Computed values

r²SCAN gives the (010) surface of LiAuS2 in C2/m (12.4 Å film) a VBM depth below vacuum of 4.95 eV.

r2SCAN+D4 predicts that In₃P₂As in P1 has a calculated largest spacing between adjacent energy levels near the Fermi level of 0.750 eV and a calculated energy of the lowest unoccupied state relative to the highest occupied state of 0.750 eV.

AM05 predicts that a neutral Mo vacancy (V_Mo) in ScMo₂Al₄ in I4/mmm (28-atom supercell) has a D(E) averaged from about 0.4 eV below to about 0.4 eV above EF of 0.496 states/eV per atom.

r²SCAN predicts that the (11-20) surface of V2CoNiSi2 in R-3m (5.7 Å film) has an electron work function of 4.34 eV.

MS-PBEl predicts that the (110) facet of HfPdAgAl in F-43m (t_film = 13.6 Å) has a D(E) averaged from about 0.2 eV below to about 0.2 eV above EF of 0.545 states/eV per atom.

GGA-PBEsol gives the (10-11) facet of Nb₄VSn₂ in R-3m (t_film = 8.0 Å) a surface energy σ of 2.35 J/m^2.

r²SCAN gives Pb₂Sn₄ZnHgSe₈ in C2/m a D(E) averaged from about 0.4 eV below to about 0.4 eV above EF of 0.204 states/eV per atom.

MS-PBEl gives the (101) surface of SrRh2Sn2 in I4/mmm (12.3 Å film) an electron work function of 4.08 eV.

r²SCAN predicts that a neutral Sc vacancy in ScPd5S in P4/mmm (28-atom cell) has an avg. 1NN radial relaxation around the defect (+ outward, − inward) of -0.022 Å and a largest atomic shift in the host crystal of 0.030 Å.

HSE gives CsNaPtAs₂ in Cmcm a formation energy per atom of -0.61 eV atom⁻¹.

GGA-PBEsol gives Li substituting for Ru in RuB2 in Pmmn (1 in 8) a D(E) averaged from about 0.4 eV below to about 0.4 eV above EF of 0.244 states/eV per atom.

GGA-PBEsol predicts that the (010) facet of Ba₂PtAuAl₄ in Amm2 (t_film = 4.3 Å) has a surface energy σ of 1.12 J/m^2.

r2SCAN+rVV10 gives the (101) facet of Ni₃InAl₂ in P4/mmm (t_film = 11.1 Å) a D(E) averaged from about 0.2 eV below to about 0.2 eV above EF of 0.486 states/eV per atom.

SOGGA gives PbGeSi₃ in Imm2 a D(E) averaged from about 0.4 eV below to about 0.4 eV above EF of 0.082 states/eV per atom.

rev-vdW-DF2 predicts that a neutral Te vacancy (V_Te) in Ag₃Te in Pm-3m (Ag-rich environment, 32 atoms per supercell) (remark: doubtful: it includes the strain energy of another functional's geometry) has an E_form of 1.19 eV.

HSE gives a neutral Ir vacancy (V_Ir) in BaPtIrGe₂ in I-4m2 (25-atom cell, μi = μi(pure element)) (remark: doubtful: it includes the strain energy of another functional's geometry) an E_form of 1.07 eV.